When Y<sub>4</sub>ThAs<sub>5</sub> (Immm) is calculated with anisotropic Eliashberg theory in r²SCAN, the r2SCAN superconducting critical temperature from the anisotropic Eliashberg equations is 0.0 K.
When SrCa3Cu (P21/m) is calculated with anisotropic Eliashberg theory in r²SCAN, the r2SCAN superconducting critical temperature from the anisotropic Eliashberg equations is 0.0 K.
We ran anisotropic Eliashberg theory in r²SCAN on La<sub>2</sub>Pt<sub>3</sub>Si (P2<sub>1</sub>/m) and found that its r2SCAN superconducting critical temperature from the anisotropic Eliashberg equations is 2.2 K.
We ran anisotropic Eliashberg theory in r²SCAN on Hf<sub>5</sub>C<sub>4</sub>O (C2/m) and found that its r2SCAN superconducting critical temperature from the anisotropic Eliashberg equations is 1.3 K.
When HfTi<sub>4</sub>N<sub>4</sub> (C2/m) is calculated with anisotropic Eliashberg theory in r²SCAN, the r2SCAN superconducting critical temperature from the anisotropic Eliashberg equations is 10.7 K.
We ran anisotropic Eliashberg theory in r²SCAN on Mg2Ga5 (I4/mmm) and found that its r2SCAN superconducting critical temperature from the anisotropic Eliashberg equations is 0.1 K.
When TmRuZn (Pnma) is calculated with anisotropic Eliashberg theory in r²SCAN, the r2SCAN superconducting critical temperature from the anisotropic Eliashberg equations is 0.0 K.
When Yb<sub>2</sub>Zn<sub>17</sub> (R-3m) is calculated with anisotropic Eliashberg theory in r²SCAN, the r2SCAN superconducting critical temperature from the anisotropic Eliashberg equations is 0.2 K.
We ran anisotropic Eliashberg theory in r²SCAN on La<sub>3</sub>ZnO (Imma) and found that its r2SCAN superconducting critical temperature from the anisotropic Eliashberg equations is 2.8 K.
We ran anisotropic Eliashberg theory in r²SCAN on Zr<sub>3</sub>AlO (Cmcm) and found that its r2SCAN superconducting critical temperature from the anisotropic Eliashberg equations is 0.5 K.
We ran anisotropic Eliashberg theory in r²SCAN on TiTcB2 (Pnma) and found that its r2SCAN superconducting critical temperature from the anisotropic Eliashberg equations is 1.9 K.
When Sc<sub>3</sub>Hf<sub>4</sub>N<sub>8</sub> (C2/m) is calculated with anisotropic Eliashberg theory in r²SCAN, the r2SCAN superconducting critical temperature from the anisotropic Eliashberg equations is 0.7 K.
When LiHfAu<sub>4</sub> (C2/m) is calculated with anisotropic Eliashberg theory in r²SCAN, the r2SCAN superconducting critical temperature from the anisotropic Eliashberg equations is 0.0 K.
We ran anisotropic Eliashberg theory in r²SCAN on Ag<sub>5</sub>AuCd<sub>4</sub> (P-1) and found that its r2SCAN superconducting critical temperature from the anisotropic Eliashberg equations is 0.0 K.
When Sc8Ni2Rh (C2/m) is calculated with anisotropic Eliashberg theory in r²SCAN, the r2SCAN superconducting critical temperature from the anisotropic Eliashberg equations is 0.3 K.
When Sc<sub>2</sub>SbO (Pmmn) is calculated with anisotropic Eliashberg theory in r²SCAN, the r2SCAN superconducting critical temperature from the anisotropic Eliashberg equations is 0.3 K.
When BaCu<sub>2</sub>Ga (R-3m) is calculated with anisotropic Eliashberg theory in r²SCAN, the r2SCAN superconducting critical temperature from the anisotropic Eliashberg equations is 1.0 K.
We ran anisotropic Eliashberg theory in r²SCAN on ZrCu2Cd (Fm-3m) and found that its r2SCAN superconducting critical temperature from the anisotropic Eliashberg equations is 0.0 K.
We ran anisotropic Eliashberg theory in r²SCAN on ScNi<sub>3</sub>B<sub>2</sub> (Imma) and found that its r2SCAN superconducting critical temperature from the anisotropic Eliashberg equations is 0.0 K.
We ran anisotropic Eliashberg theory in r²SCAN on TcCuAl<sub>2</sub> (Fm-3m) and found that its r2SCAN superconducting critical temperature from the anisotropic Eliashberg equations is 0.2 K.
We ran anisotropic Eliashberg theory in r²SCAN on YNiC (P4<sub>2</sub>/mmc) and found that its r2SCAN superconducting critical temperature from the anisotropic Eliashberg equations is 0.0 K.
When Sc<sub>2</sub>BiS (R-3m) is calculated with anisotropic Eliashberg theory in r²SCAN, the r2SCAN superconducting critical temperature from the anisotropic Eliashberg equations is 1.5 K.
We ran anisotropic Eliashberg theory in r²SCAN on Sc<sub>2</sub>Ni<sub>12</sub>P<sub>7</sub> (P-6) and found that its r2SCAN superconducting critical temperature from the anisotropic Eliashberg equations is 0.2 K.
When KAgCd (Imm2) is calculated with anisotropic Eliashberg theory in r²SCAN, the r2SCAN superconducting critical temperature from the anisotropic Eliashberg equations is 0.0 K.